Computed values

[DFT-HSE06] ordered Ba₀.₅Sr₀.₅CuO₄ (space group P1): volume = 14 Å³/atom
[DFT-r2SCAN] Rh5Ni2 (space group I4/mmm), neutral Rh vacancy (site 2 of 3), 35-atom cell, Rh-rich: formation energy = 1.8 eV
[DFT-PBEsol] ordered Ba₀.₅Ca₀.₅ (space group P4/nmm), (100)-oriented surface, film thickness 9.3 Å: surface energy = 0.4 J/m2
[DFT-r2SCAN] MgAgZn2 (space group I-4m2): lattice constant a = 4.170 Å, lattice constant c = 7.384 Å, density = 6.802 g/cm³, mean distance to the nearest neighbour = 2.785 Å, shortest distance between two atoms = 2.785 Å
[DFT-PBEsol] Zn₄Au₈FeMn₃ (space group Pm3̄m): density = 13.99 g/cm³, mean distance to the nearest neighbour = 2.693 Å, lattice constant a = 6.250 Å, mean distance from Mn to its 8 nearest neighbours = 2.715 Å, mean distance from Fe to its 8 nearest neighbours = 2.680 Å
[DFT-r2SCAN] BaSe₂S (space group P4̄2₁m), (100)-oriented surface, film thickness 10.6 Å: calculated band gap = 1.3 eV
[DFT-HSE06] NbO-type MoN, neutral C interstitial, supercell of 24 atoms, under molybdenum-rich conditions (remark: doubtful: it includes the strain energy of another functional's geometry): formation energy = 0.3 eV
[DFT-HSE06] Al₂MnGe, slab cut parallel to the (001) plane, slab thickness of about 8 Å, indexed in the ordered cell, Al atoms nearest the surface replaced with In: magnetic moment = 0.9 μB/atom